## α-quartz SiO2(0001) bearing 9.7 geminal silanols/nm² in which 6.3 OH/nm² were exchanged for Cl, recoil ejection of SiCl2 from the surface, center-of-mass impulse on SiCl2 along the outward normal, with its Si atom 3.86 Å below the highest atom and 2 Si-O bonds to the substrate, cell area 1.44 nm², T = 0 K
r²SCAN molecular dynamics results
remark: not checked against measurements
outward kinetic energy left to the SiCl2 once it has escaped (estimated after a recoil of 35.48 eV): 18.82 eV